First-principles data

Compound	System	Method	Remark	Bader charge of that O [e]
low-density amorphous InGaZnO₄ (mass density 5.24 g/cm³) containing an O_i defect	charge -1, with O bonded to Zn at 1.92 Å, Ga at 2.19 Å, In at 2.27 Å	r²SCAN	a learned potential made the glass; a lower form of another sort isn't counted; the holes would rather be in the valence band	-0.88
O interstitial in amorphous In-Ga-Zn-O (In:Ga:Zn = 2:3:1)	charge q = -1, O bound to two Ga atoms at 1.91 and 1.91 Å and one In atom at 2.30 Å	r²SCAN	a learned potential made the glass; a lower form of another sort isn't counted	-1.05